Calculated properties

formula	symmetry	case	method	remark	result
thermal Mo(C6H6)2/NH3 ALD of Mo2N on β-Mo2N(001) with Mo/N termination	-	doses: 10 Pa for 2 s then 100 Pa for 10 s, with 5 s purges	a mean-field microkinetic model on RPBE//rev-vdW-DF2 (worse than guessing on published processes)	this model missed its lab check; the model lacks some of a nitride's states, so a lack of growth may be false; the model has no sink for the precursor's carbon, so any that stays limits growth; saturation is unsure, as dense layers rebuild the surface; no growth of Mo2N; that may be false, as this functional puts deposition too far uphill	net growth per cycle of molybdenum at a deposition temperature of 400 °C 0.00 atoms/nm²; net growth per cycle of nitrogen at a deposition temperature of 400 °C 0.00 atoms/nm²
GaN(10-10) (clean surface)	-	etch step *GaBr + HBr(g) → *GaBr-Br + H (on 1 N), where Br is shared with Ga (HBr splitting its H-Br bond; once the site has reacted with 1 HBr), cell area 0.99 nm²	r2SCAN+rVV10	-	change in zero-point energy upon adsorption, before reaction 0.01 eV
Cl dopant at the O site of amorphous Ga-Zn-O with cation ratio Ga:Zn = 5:1	-	mean value over the sites	HSE06 (relaxed in HSE06)	a learned potential made the glass; not checked against measurements; the sites that gave a value needn't be typical	reaction energy for filling the oxygen vacancy with ½Cl2 (charge state +2 → +1, Fermi level at the CBM, negative if favorable) -1.69 eV
CoCl2 + Si2H6 → CoHCl + SiH3SiH2Cl (gas-phase ligand exchange)	-	-	transition-state theory with Eckart tunneling on r2SCAN-D4//ωB97X-D3(BJ)	not checked against measurements	log₁₀ of the rate coefficient in cm³ molecule⁻¹ s⁻¹ at 100 °C in the high-pressure limit -19.8; log₁₀ of the rate coefficient in cm³ molecule⁻¹ s⁻¹ at 200 °C in the high-pressure limit -17.7; log₁₀ of the rate coefficient in cm³ molecule⁻¹ s⁻¹ at 300 °C in the high-pressure limit -16.8; log₁₀ of the rate coefficient in cm³ molecule⁻¹ s⁻¹ at 400 °C in the high-pressure limit -16.2
added nitrogen atom in amorphous Ta50C25N25	-	one simulation cell, preferred (lowest-energy) site, with Ta at 2.02, 2.06, 2.12, 2.27, 2.58 Å	r²SCAN	a most stable site has a host atom moved to another place, and a lower one may have been missed; a learned potential made the glass	partial charge on nitrogen from Bader analysis -1.62 e; approximate partial volume of N 1.5 Å³; maximum atomic displacement in the host (occurring for C) 3.10 Å
interstitial Au in organosilicate glass (SiCOH) with a methyl-to-Si ratio of 1	-	net charge +1, Fermi energy at midgap, cell average over ground-state sites	PBEsol on r2SCAN geometries	not checked against measurements; the glass is a bond-switching model	solution energy with bulk gold as the reference state 3.37 eV; E_sol vs. isolated Au atom -0.36 eV
GaAs	-	C–Li complex (C_As–Li_i), charge 0, C3v symmetry, local vibrational mode: the 4th highest of 4	r²SCAN	-	mode kinetic energy fraction on the defect Li 0.81; fraction of the mode's kinetic energy on a Ga atom 2.11 Å from the defect's C atom (largest fraction among 3 such atoms) 0.03; squared amplitude of the normalized mass-weighted eigenvector on a Ga atom 2.11 Å from the defect C, 2nd largest of 3 such values 0.03; mode KE fraction on one Ga at 2.11 Å from defect C (3rd highest of 3 values) 0.03; fractional contribution to the kinetic energy of the mode from one arsenic atom located 2.50 Å from the defect lithium 0.02; angle between ⟨111⟩ and the displacement of the defect Li atom 3 °
clean Ru(0001) single-crystal surface	-	ordered monolayer of the phosphonic acid C18H39O3P (R-PO(OH)2 → RPO3H* + ½ H2, R = octadecyl), 3.17 molecules/nm², 1 per cell	BEEF-vdW on rev-vdW-DF2 geometries	this kind of calculation missed its lab check; such changes were mostly too negative	work function shift ΔΦ on coating -2.03 eV
amorphous SiO2 with 4.1 OH per nm²	-	reaction O-H* + O-Ni(iPr-amd)* → (O)2Ni* + HiPr-amd (later ligand exchange; following O-H* + Ni(iPr-amd)2 → O-Ni(iPr-amd)* + HiPr-amd; the grafted Ni is bonded to one O of the surface; iPr-amd = N,N'-diisopropylacetamidinato), 1.45 nm² cell	r2SCAN+rVV10	may be largely strain; one patch of a glass that a learned potential made	zero-point vibrational contribution to the energy of reaction to the separated products 0.04 eV
Hf0.75Zr0.25O2 (polar orthorhombic Pca2₁) doped with Sr on 6.25% of the cation sublattice and charge-balanced by vacancies on 3.12% of O sites	-	unstressed, one Hf23Zr7Sr2O62 SQS, uniform polarization inversion, SA-type oxygen displacement across the cation planes, Pbcm structure on the path	HSE06 on r2SCAN+rVV10 geometries	not checked against measurements	polarization switching barrier 158.3 meV per formula unit
a-InGaZnO (In:Ga:Zn = 2:1:3)	-	Zn atom (neighbours O at 1.90, 1.93, 1.95 and 1.98 Å; nearest metal Zn at 2.87 Å), no defects, quench #7	r²SCAN	not checked against measurements; a learned potential made the glass	initial-state Zn 1s binding energy relative to the average for zinc in the defect-free film 0.02 eV
N on O's site with added H near the interface of amorphous Al2O3 on amorphous InGaZnO4	-	0.2 Å into the amorphous InGaZnO4 from interface 1	TASK	one site in one model; a metastable level in HSE06; the passivant doesn't stay bonded at the defect; includes a wider rearrangement of the stack; its depth differs with its charge; the same calculation in HSE06 missed its lab check	Fermi level above the amorphous InGaZnO4 VBM at which charge states +5 and +4 have equal formation energy 1.42 eV
H diffusion along the coincident-site Cu(111)/Al2O3(0001) heterointerface (Al-terminated α-Al2O3)	-	near-coincidence 13:4 cell, rotated through 13.9°, Al2O3 layer under -4.2% and -4.2% in-plane strain	RPBE	the same calculation in r2SCAN missed its lab check; an idealized interface; the cell's two interfaces act on each other across the thin layer	Arrhenius activation energy for diffusion along [-101], including any point-defect formation term 0.58 eV; Arrhenius activation energy for diffusion along [1-21], including any point-defect formation term 0.58 eV; activation energy in the easiest direction minus the bulk value 0.26 eV; activation energy in the easiest direction minus the bulk value, plus the segregation energy -0.42 eV
CuAu-I ordered In0.5Ga0.5As	-	Cu substituting for Ga (Cu_Ga), net spin moment: 1 μB for charge -1, 0 μB for charge -2	HISS + one-dimensional multiphonon theory with HSE06 coupling	from an extrapolated curve; other routes probably dominate; such values missed their lab check badly, and real capture can be far faster	direct NMP hole capture cross section, 300 K, charge state -2 7.8e-21 cm²
Cl loss from SiCl4* to give SiCl3* and Cl* on the Si-terminated (10-12) facet of NbSi2 already carrying 6.5 Br adatoms per nm²	-	supercell area of 1.53 nm²	r2SCAN+rVV10//rev-vdW-DF2	the same calculation in rev-vdW-DF2 missed its lab check on clean surfaces' barriers; the surface itself rearranges; the layer rearranges into a higher form than its reference, and a lower one may exist; DFT didn't follow the whole path	ETS − EIS, with the adsorbed reactant as initial state 3.13 eV; ETS relative to the gas-phase reactant 2.74 eV; ETS(covered) − ETS(clean), both relative to the gas phase 2.62 eV
clean Co(0001) single-crystal surface	-	ordered monolayer of the carboxylic acid C12H24O3 (R-COOH → RCOO* + ½ H2, R = 11-hydroxyundecyl)	optB88-vdW on rev-vdW-DF2 geometries	this kind of calculation missed its lab check	energetically most favorable coverage on a per-molecule basis (out of 3.81, 4.76 and 5.44) 5.44 molecules/nm²
adsorbed magnesium cluster of 4 atoms on clean TiN(100)	-	lowest-energy geometry found, no chemical reaction with the support	r2SCAN+rVV10	this method missed its lab check; a larger cell may hold a lower, longer shape	energy per atom to break the cluster up completely into isolated adatoms on the surface 0.62 eV; single-atom removal energy, referenced to an isolated adatom on the surface 1.12 eV; energy per metal atom referenced to the bulk phase of the metal 0.36 eV; binding energy per atom relative to free atoms (positive = bound) 1.45 eV; E_2 + E_2 − EN (adsorbed clusters, N the total number of atoms) 1.31 eV
amorphous SiO2/amorphous InGaZnO4 heterostructure	-	In atom (bonded to 5 O at 2.08 to 2.20 Å; 3.4 Å from the defect's centre; 6.4 Å into the amorphous InGaZnO4 from the other interface) at an O vacancy with added 2 H (charge +4; 6.0 Å into the amorphous InGaZnO4 from the interface) in a stack	r2SCAN ΔSCF on HSE06 geometries	atoms' shifts narrowly missed their lab check; one small model of the interface; includes a wider rearrangement of the stack; an unsure alignment; the passivant doesn't stay bonded at the defect	In 3d CLS vs. mean BE inside defect-free a-InGaZnO4 0.92 eV
complex of one oxygen vacancy and 2 hydrogen atoms near the m-HfO2(001)/a-SiO2 interface	-	6.2 Å into the a-SiO2 from interface 1	HISS	one site in one model; not checked against measurements	E_bind(2 H) referenced to free atoms, positive for binding, q = 0 for both initial and final states 5.04 eV; binding energy (positive if bound) relative to 2 free H atoms (Fermi level at the CBM of monoclinic HfO2) 5.04 eV
AlN	-	Ga–Mg complex (Ga_Al–Mg_Al), charge -1, atom: Ga with 4 N at 1.91 to 1.96 Å, part of the defect	r²SCAN	-	ground-state partial charge on gallium from Bader analysis 1.59 e
subsurface interstitial F under the Sc-terminated ScSi(010) surface	-	axes c < a < b, the most weakly bound atom of an adsorbed layer of 10.3 F atoms/nm² (6 per cell), with the others left on the surface, most stable site up to 2.15 Å deep	BEEF-vdW on rescaled rev-vdW-DF2 geometries	the same calculation in rev-vdW-DF2 missed its lab check on pure metals; metastable, as a structure with another adatom moved lies lower	energy relative to adsorbed F 1.00 eV
hexagonal La2O3	P-3m1	C on O's site, net spin 2 μB at charge +2 and 1 μB at charge +1	HSE	one charge is never the lowest (negative U); the host also self-traps holes; such energies were too low in their lab check	vertical emission energy for radiative hole capture at charge state +1 1.97 eV; vertical photoionization energy for hole emission from charge state +2 4.04 eV
Cl diffusion along the coincidence interface of Mo(001) with TiN(001)	-	near-coincidence 8:9 cell, rotated through 45°, TiN layer under -0.7% and -0.7% in-plane strain	RPBE	the same calculation in r2SCAN missed its lab check; an idealized interface	E_segr vs the solute in its ground-state site in bulk Mo (<0 = bound) -2.92 eV
near-interfacial O_i defect in the a-SiO2/single-layer MoS2 heterostructure	-	located 7.8 Å inside the amorphous SiO2 layer from interface 2, coordinated by 1 O + 1 Si at charge 0 and by 2 Si at charge -2	HISS	one site in one model; the same calculation in HSE06 missed its lab check	CTL (0/-2) referenced to the VBM of single-layer MoS2 1.16 eV